compound & system & method & remark & result \\
\hline
amorphous HfO$_2$ surface at a coverage of 6.7 F atoms per nm² & surface Hf atom (bonded to 5 O and F, and to C of the adsorbate; 3.3 Å below the adsorbate-free surface's top heavy atom) beside intact adsorbed InMe3, coverage 0.84 per nm² & r2SCAN ΔSCF on r2SCAN+rVV10 geometries & its lab check passed, but had no case like this; one small patch, and a learned potential made the glass; the surface is metastable, as it has a lower form; less sure for a transition metal in a compound & Hf 4f7/2 CLS relative to the substrate component 0.74 eV; initial-state part of BE(Hf 4f7/2) − BE(substrate Hf 4f7/2) 0.76 eV; Hf 4f7/2 final-state shift vs. the substrate line -0.02 eV \\
a-Si$_2$N$_2$O carrying 1.7 NH$_2$, 3.4 OH and 3.4 NH groups per square nanometre & Hf atom (bonded to 4 F, and to 2 N of the surface) of intact adsorbed HfF4, coverage 0.85 per nm² & PBEsol ΔSCF on r2SCAN+rVV10 geometries & not checked against measurements; one small patch, and a learned potential made the glass; the surface is metastable, as it has a lower form; less sure for a transition metal in a compound & Hf 4f7/2 core-level shift with respect to Hf bound to 4 F atoms in gaseous HfF$_4$ -3.01 eV \\